Computed values

* m-ZrO₂, substitutional Fe on the Zr site (Fe_{Zr}), defect charge -1, spin magnetic moment 5 μB: r2SCAN meta-GGA 5th shortest Fe–O interatomic distance 2.20 Å, k_stretch(Fe–O) for the 5th nearest O -0.8 eV/Å², 6th shortest Fe–O interatomic distance 2.31 Å, k_stretch(Fe–O) for the 6th nearest O -2.3 eV/Å², 7th shortest Fe–O interatomic distance 2.48 Å, k_stretch(Fe–O) for the 7th nearest O -2.3 eV/Å²
* β-Ga₂O₃, Fe interstitial (Feᵢ), defect charge +3, spin magnetic moment 5 μB: r2SCAN meta-GGA 5th to 6th shortest Fe–O interatomic distance 2.30 Å, k_stretch(Fe–O) for the 5th–6th nearest O -0.6 eV/Å²